Calculated properties

Q: What does PBEsol give for TiN: the TiN(001) surface with 1 N, 1 Si and 1 Ti added, structure 5eaa61?
A: The energy relative to the initial configuration is -3.58 eV.